Simulation summary

tetragonal Tl2O (space group #136) / HSE06 with spin-orbit coupling / excess of the least direct gap over the band gap with spin-orbit coupling in HSE06 0.42 eV